First-principles data

Formula & Symmetry & Case & Theory & Result \\
\hline
PtNiCuAl3(110) slab & #99 & film 6.3 angstroms in thickness & DFT-PBEsol & work function Φ 4.7 eV \\
CdZn2S2Se(100) slab & #119 & film 9.9 angstroms in thickness & DFT-r2SCAN & E_surf 0.5 J m-2 \\
NaLiLa2Ti4O12 & #139 & - & DFT-PBEsol & Γ-point frequency of the computational cell's topmost phonon branch 849.2 cm⁻¹ \\
V3B2(100) slab & #127 & film 5.7 angstroms in thickness & DFT-PBEsol & E_surf 4.3 J m-2 \\